DFT results

orthorhombic MoRu6Al5 [Immm] was studied in DFT (r2SCAN), where its resistivity at 300 K of a square wire 8 nm wide in r2SCAN, with any correction for spin-orbit coupling equals 21.1 μΩ cm, its Drude lifetime of the electrons at 300 K in r2SCAN, with any correction for spin-orbit coupling equals 24.4 fs, its phonon-limited resistivity at 77 K by Ziman's formula in r2SCAN, with any correction for spin-orbit coupling equals 1.65 μΩ cm, its plasma energy in r2SCAN, with any correction for spin-orbit coupling equals 3.76 eV, its rise of the phonon-limited resistivity with temperature at 300 K in r2SCAN, with any correction for spin-orbit coupling equals 0.383 % per K and its ratio of the highest to the lowest resistivity by direction in r2SCAN, with any correction for spin-orbit coupling equals 1.97.